When In3GaAlAs3Sb2 (space group Cm) is calculated with DFT (PBEsol), the energy of mixing ΔE_mix (reference states: Ga4AlAs3Sb2 and In4AlAs3Sb2, both in space group R3m) is 6.930 meV/atom.